First-principles data

We ran r²SCAN+rVV10 on a substrate-free HfO<sub>2</sub> film 6 cation layers thick, cut parallel to the (101) plane of the tetragonal P42/nmc crystal (indexed on a 3.6 × 3.6 × 5.2 Å cell, bare, doped with 1 Nb for Hf and 1 N for O per 45 Å² cell, dopants in the middle layers) (remark: not checked against measurements; the doped film is only metastable) and found that its mean effective coordination number of Nb is 4.3, its mean bond length of Nb is 1.952 Å, its mean Bader charge of Nb is 2.70 e, its mean number of cations bound to N is 4, its mean bond length of N is 2.170 Å and its mean Bader charge of N is -1.53 e.